{"compound": "Li4Pb7", "space_group": "Immm, #71", "method": "r2SCAN+rVV10", "ρ [g/cm3]": 8.88, "E_coh per atom [eV atom⁻¹]": 2.75, "Fermi-level density of states [per eV per atom]": 0.361}
{"compound": "InSiTe3", "space_group": "R-3, #148", "method": "r2SCAN+rVV10", "magnetic moment [Bohr magnetons per atom]": 0.00}
{"compound": "Pt3SbTe2", "space_group": "P-3m1, #164", "method": "r2SCAN+rVV10", "magnetic moment [Bohr magnetons per atom]": 0.00}
{"compound": "Ac5BiS4", "space_group": "I4/m, #87", "method": "time-dependent LDA", "TDDFT principal electron energy-loss peak position [eV]": 24.5}
{"compound": "MgPdSi", "space_group": "F-43m, #216", "method": "r²SCAN", "lowest plasma energy Ep over electric-field directions [eV]": 7.79, "solar absorptance of a flat surface [%]": 17, "−ε′/ε″ (633 nm)": 4.50, "R(633 nm) [%]": 90, "luminous transmittance in daylight (10 nm film) [%]": 64}
{"compound": "CrO3", "space_group": "P3121", "method": "r2SCAN+rVV10", "E_f [eV atom⁻¹]": -1.66, "observed": "CrO3 (Ama2): formation enthalpy -579.9 kJ/mol (298 K)"}
{"compound": "ThAsBr", "space_group": "Pmmn, #59", "method": "r2SCAN+rVV10", "computed Eg (freestanding monolayer) [eV]": 1.38}
{"compound": "ScHfN2", "space_group": "P63/mmc, #194", "method": "r2SCAN, for the best-conducting or the mean polarisation", "photon energy at which the imaginary part of the interband dielectric function reaches 1 (highest-conductivity polarization or polarization average) [eV]": 1.38, "ħω_p of the lowest plasmon (most conductive polarisation or polarisation average) [eV]": 1.45}
{"compound": "calcium scandium oxide (CaSc2O4)", "space_group": "Fd-3m, #227", "method": "r²SCAN", "ρ [g/cm3]": 3.46, "formation energy ΔEcp relative to the most competing phases [meV/atom]": 25, "E_coh per atom [eV atom⁻¹]": 6.74, "observed": "CaSc2O4 (Pnma): density 3.89 g/cm³"}
{"compound": "caesium hydrogen sulfate (CsHSO4)", "space_group": "P21/m, #11", "method": "r2SCAN+rVV10", "ρ [g/cm3]": 3.53, "formation energy ΔEcp relative to the most competing phases [meV/atom]": 10, "E_coh per atom [eV atom⁻¹]": 4.22, "observed": "CsHSO4 (P21/c): density 3.352 g/cm³ (289 K)"}
{"compound": "RbCuSe", "space_group": "Cmcm, #63", "method": "r2SCAN+rVV10", "cell volume per atom [Å³ per atom]": 35.0}
{"compound": "NaLi2InP2", "space_group": "I-42d, #122", "method": "r2SCAN+rVV10", "cell volume per atom [Å³ per atom]": 20.0}
{"compound": "Fe2Al", "space_group": "P-3m1, #164", "method": "r²SCAN", "cell volume per atom [Å³ per atom]": 12.3}
{"compound": "WCoP", "space_group": "Pnma, #62", "method": "r2SCAN, from the Fermi surface", "mean free-carrier plasma frequency ωpl [eV]": 2.61}
{"compound": "KNa3(SO4)2", "space_group": "P-3m1", "method": "r2SCAN+rVV10", "minimum optical phonon frequency at q = 0 [cm⁻¹]": -125, "ω_max(Γ) with LO–TO splitting [cm⁻¹]": 1257}
{"compound": "Cs2RbCl3F12", "space_group": "C2/m", "method": "HSE06", "computed electronic band gap [eV]": 5.91}
{"compound": "MoSI", "space_group": "F-43m, #216", "method": "r2SCAN, of the electrons alone", "refraction index": 2.916, "optical anisotropy Δn": 0.000}
{"compound": "AuGeAs", "space_group": "C2, #5", "method": "optB86b-vdW", "ρ [g/cm3]": 8.75, "Fermi-level density of states [per eV per atom]": 0.013}
{"compound": "Sr3OI3Br", "space_group": "P-1, #2", "method": "r2SCAN+rVV10", "formation energy ΔEcp relative to the most competing phases [meV/atom]": 33}
{"compound": "LiTi5N6", "space_group": "C2/m, #12", "method": "r²SCAN", "cell volume per atom [Å³ per atom]": 9.3}
{"compound": "potassium trichloride (KCl3)", "space_group": "P4/mmm, #123", "method": "r2SCAN+rVV10", "E_f [eV atom⁻¹]": -1.21}
{"compound": "CdInSbTe", "space_group": "R3m, #160", "method": "r2SCAN+rVV10", "magnetic moment [Bohr magnetons per atom]": 0.00}
{"compound": "PbF4", "space_group": "R3m", "method": "r²SCAN", "E_f [eV atom⁻¹]": -2.02, "observed": "PbF4 (I4/mmm): formation enthalpy -930 kJ/mol (298 K)"}
{"compound": "Cu2SnS4", "space_group": "P-3m1, #164", "method": "r²SCAN", "E_f [eV atom⁻¹]": -0.36}
{"compound": "ScMgPd3", "space_group": "I4mm, #107", "method": "r²SCAN", "cell volume per atom [Å³ per atom]": 16.4}
{"compound": "LaAl2Ge2", "space_group": "P-3m1, #164", "method": "GGA-PBEsol", "electrical resistivity at 300 K [uOhm cm]": 21.8}
{"compound": "Li3YBi2Se2S4", "space_group": "P-3m1, #164", "method": "G0W0 with spin-orbit coupling", "computed electronic band gap [eV]": 1.54}
{"compound": "FeOsAu3Al3", "space_group": "P4mm, #99", "method": "r²SCAN", "magnetic moment [Bohr magnetons per atom]": 0.00}
{"compound": "KInTe2", "space_group": "I4/mcm", "system": "gap: own, wavelength: 589, thickness: 500", "method": "r2SCAN+rVV10", "birefringence at a wavelength of 589 nm": 0.364}
{"compound": "Ba3Au", "space_group": "P-3m1, #164", "method": "GGA-PBEsol", "electron-phonon-coupling-weighted log-average phonon energy [meV]": 4.9, "product λ⟨ω²⟩ of EPC constant and mean square phonon frequency [meV²]": 15}
{"compound": "Y2Au2Cd", "space_group": "P4/mbm, #127", "method": "PBEsol, Reuss's bound at 300 K", "BR (300 K, PBEsol) [GPa]": 84.4}
{"compound": "KAg2P", "space_group": "I4/mmm, #139", "method": "r2SCAN, of the electrons alone, at long wavelengths", "optical anisotropy Δn": 0.959, "refraction index": 3.001}